r2SCAN+rVV10 predicts that Sb3Te2(01-15) [R-3m] has an E_vac − EF of 4.63 eV. DFT-r2SCAN predicts that Mn2Al3Ge(10-1) [C2] has an E_vac − EF of 4.24 eV. DFT-PBEsol gives TiV2C3(01-12) [P-3m1] an E_vac − EF of 4.15 eV. DFT-r2SCAN gives Hf2ZnN(10-10) [P63/mmc] an E_vac − EF of 3.53 eV. r2SCAN+rVV10 gives ZrNb5(11-20) [P-3m1] an E_vac − EF of 4.54 eV. DFT-r2SCAN predicts that tetragonal dimolybdenum boride(211) [I4/mcm] has an E_vac − EF of 4.69 eV. r2SCAN+rVV10 gives the (114) surface of Nd2Bi [I4/mmm] an E_vac − EF of 3.19 eV. DFT-r2SCAN predicts that NaCl-type indium arsenide(311) has an E_vac − EF of 4.75 eV. As measured, InAs (F-43m) has a work function of 4.55 eV (300 K, photoelectric emission).